First-principles data

## Li₆CuB₄O₁₀ in No. 1, Va_Li[0] (site 2 of 6), supercell of 42 atoms
AM05 results
net magnetic moment of the simulation cell (spin only): 1 Bohr magnetons
maximum spin magnetic moment on a single atom: 0.520 Bohr magnetons